{"formula": "clean copper (111) surface", "case": "reaction [C6H6N]* + Hf(MeCp)2Me2 → Me* + [C6H6N]Hf(MeCp)2Me (Hf(MeCp)2Me2 = dimethylbis(methylcyclopentadienyl)hafnium) at a full inhibitor layer of aniline (bound by aniline → C6H6N* + ½ H2; 5.4 per nm²), lateral cell area: 1.48 nm²", "xc": "rev-vdW-DF2//r2SCAN+rVV10", "remark": "not checked against measurements; a surface atom is drawn up, over an unknown barrier", "ΔE_rxn (separated reactants → adsorbed products) [eV]": 0.64}
{"formula": "dried a-SiO2 with strained, exposed Si sites and 1.4 free OH/nm²", "case": "reaction HfCl4 → HfCl3* + Cl* (opening one of the surface's Si-O bonds), 1.45 nm² slab cell, gas phase at 10 Pa", "xc": "transition-state theory on rev-vdW-DF2//r2SCAN+rVV10", "remark": "this method missed its lab check on sticking probabilities; a higher saddle may lie on the way; one patch of a glass that a learned potential made; the slab has a lower form", "kB T² d ln k/dT for the reaction from the adsorbed state at 250 °C [eV]": 0.39, "log10 k_fwd (k_fwd in s⁻¹, adsorbed reactant) at 250 °C": 9.1, "log kb (base 10, backward reaction, s⁻¹) at 250 °C": -7.0, "log10 of the reaction probability at 250 °C": -0.1}
{"formula": "clean TiN(100)", "case": "reaction Ru(tmm)(CO)3 → Ru(tmm)(CO)2* + CO* (Ru(tmm)(CO)3 = tricarbonyl(trimethylenemethane)ruthenium) at a full inhibitor layer of 1-octanethiol (bound by OctSH → C8H17S* + ½ H2; 5.6 per nm²), less one molecule per cell,, 1.78 nm² slab cell, gas phase at 10 Pa", "xc": "transition-state theory on r2SCAN+rVV10", "remark": "not checked against measurements; a higher saddle may lie on the way; from a constrained structure, not a true saddle; its electronic state is in doubt; the product can fall back, so it assumes a further step that takes 1 s; the reference layer relaxed to a lower form; with estimated vibrations", "base-10 logarithm of the per-site net rate in s⁻¹ at 150 °C, assuming no competing reactions": -32.3, "base-10 logarithm of the per-site net rate in s⁻¹ at 250 °C, assuming no competing reactions": -28.8, "base-10 logarithm of the per-site net rate in s⁻¹ at 350 °C, assuming no competing reactions": -26.3}
{"formula": "clean ruthenium (0001) surface", "case": "tetrakis(dimethylamido)hafnium adsorbed on a full inhibitor layer of chlorotrimethylsilane (bound by SiMe3Cl → SiC3H8Cl* + ½ H2; 2.5 per nm²), less one molecule per cell,, lateral cell area: 1.57 nm²", "xc": "r2SCAN+rVV10", "remark": "not checked against measurements; the inhibitors move aside, over an unknown barrier", "adsorption energy for molecular (undissociated) adsorption, negative if favorable [eV]": -2.63}
{"formula": "amorphous HfO2 with 6.7 OH/nm² after Ru(chd)(CO)3 → Ru(chd)(CO)2* + CO", "case": "reaction Ru(chd)(CO)2* + H2 → RuH(CO)2(chd·H)* (and then RuC8H10O2 leaves to the gas), lateral cell area: 1.19 nm²", "xc": "optB88-vdW//r2SCAN+rVV10", "remark": "not checked against measurements; a higher saddle may lie on the way; a lower path may exist; one patch of a glass that a learned potential made", "reaction barrier from the adsorbed state [eV]": 0.73, "TS energy relative to separated reactants [eV]": 0.61}
{"formula": "a-Si3N4 with 4.3 NH2/nm² and 4.3 NH/nm²", "case": "reaction C8H18O3P* + H2O → OctPO3H2 + OH* at a full inhibitor layer of octylphosphonic acid (bound by OctPO3H2 + NH2* → PC8H18O3* + NH3; 4.3 per nm²), 1.16 nm² slab cell, gas phase at 10 Pa", "xc": "transition-state theory on HSE06-D3(BJ)//r2SCAN+rVV10", "remark": "r2SCAN+rVV10 missed its lab check on layers' densities and losses; its edge-sharing tetrahedra may be unusually reactive; one patch of a glass that a learned potential made; the slab has a lower form", "kB T² d ln k/dT for the reaction from the adsorbed state at 250 °C [eV]": 1.15, "log10 k_fwd (k_fwd in s⁻¹, adsorbed reactant) at 250 °C": 2.2, "log kb (base 10, backward reaction, s⁻¹) at 250 °C": 3.8, "Arrhenius activation energy for desorption of the gaseous product at 250 °C [eV]": 1.88, "log10 k_des (k_des in s⁻¹) for the gaseous product at 250 °C": 3.8, "log10 of the reaction probability at 250 °C": -14.4}
{"formula": "wz-CoO(0001) with 5.7 bridging OH nm⁻², as a model of the native oxide on cobalt", "case": "reaction Ru(tmm)(CO)3 → C7H5O3Ru* + H* (by C-H scission, and then H2O leaves to the gas; Ru(tmm)(CO)3 = tricarbonyl(trimethylenemethane)ruthenium) at a full inhibitor layer of ethanol (bound by EtOH + OH* → C2H5O* + H2O; 5.7 per nm²), less one molecule per cell,, 1.40 nm² slab cell, gas phase at 10 Pa", "xc": "transition-state theory on r2SCAN+rVV10", "remark": "not checked against measurements; other bonds change too; the inhibitors move aside, over an unknown barrier; with estimated vibrations", "Arrhenius activation energy for desorption of the gaseous product at 250 °C [eV]": 1.28, "log10(A_des / s⁻¹) for the gaseous product at 250 °C": 16.8, "log10 k_des (k_des in s⁻¹) for the gaseous product at 250 °C": 4.4}
{"formula": "amorphous Al2O3 with 7.2 OH per nm²", "case": "WOCl4 adsorbed on a full inhibitor layer of aniline (bound by aniline + OH* → C6H6N* + H2O; 4.5 per nm²), less one molecule per cell,, 1.11 nm² cell", "xc": "transition-state theory on r2SCAN+rVV10", "remark": "not checked against measurements; one patch of a glass that a learned potential made; the slab has a lower form; with estimated vibrations", "Arrhenius activation energy Ea,des for desorption of the intact molecule, T = 400 °C [eV]": 0.69, "log10 of the frequency factor for molecular desorption in s⁻¹ at 400 °C": 17.6, "log10 of the molecular desorption rate constant in s⁻¹ at 250 °C": 10.9, "log10 of the molecular desorption rate constant in s⁻¹ at 400 °C": 12.4}
{"formula": "clean tungsten (110) surface", "case": "reaction WF6 → WF5* + F* at a full inhibitor layer of acetylacetone (enol) (bound by Hacac → C5H7O2* + ½ H2; 2.7 per nm²), less one molecule per cell,, 1.48 nm² slab cell, gas phase at 10 Pa", "xc": "transition-state theory on optB88-vdW//r2SCAN+rVV10", "remark": "not checked against measurements; an unconfirmed saddle; with estimated vibrations", "kB T² d ln k/dT for the reaction from the adsorbed state at 400 °C [eV]": 0.08, "log10 k_fwd (k_fwd in s⁻¹, adsorbed reactant) at 400 °C": 12.6, "log kb (base 10, backward reaction, s⁻¹) at 400 °C": 1.2, "log10 of the reaction probability at 400 °C": 0.0}
{"formula": "amorphous MoO3 with 4.1 OH per nm² (a model of molybdenum's native oxide)", "case": "reaction O-H* + MoO2Cl2 → O-MoO2Cl* + HCl at a full inhibitor layer of pyridine (bound by pyridine → C5H4N* + H*; 2.0 per nm²), 1.46 nm² cell", "xc": "optB88-vdW//r2SCAN+rVV10", "remark": "not checked against measurements; a structure isn't fully relaxed; one patch of a glass that a learned potential made", "net reaction energy with reactants and products at infinite separation [eV]": -0.62}
{"formula": "model Ru native oxide: disordered RuO2 overlayer on Ru(0001), 3.8 OH per nm²", "case": "reaction C2H3O2* → C2H3O* + O* at a full inhibitor layer of acetic acid (bound by AcOH + OH* → C2H3O2* + H2O; 3.8 per nm²), lateral cell area: 1.57 nm²", "xc": "RPBE//r2SCAN+rVV10", "remark": "r2SCAN+rVV10 missed its lab check on layers' densities and losses; a lower path may exist; its electronic state is in doubt; one patch of a glass that a learned potential made", "energy barrier to reaction [eV]": 2.25}
{"formula": "bare Mo(110)", "case": "MoF6 adsorbed on a full inhibitor layer of acetic acid (bound by AcOH → C2H3O* + O* + ½ H2; 3.9 per nm²), 1.54 nm² cell, gas at 10 Pa", "xc": "transition-state theory on r2SCAN+rVV10", "remark": "not checked against measurements; the adsorbed precursor is ionized, so this holds only at about one per cell; with estimated vibrations", "log10 θeq of the intact molecule at 400 °C, neglecting reactions": -2.7}